First-principles data

Co5PdNi6 [Cmmm] / PBEsol / longitudinal wave speed cL in a polycrystal: 6.264 km/s / aggregate shear-wave velocity VS: 3.398 km/s / Debye temperature from elastic constants: 510.6 K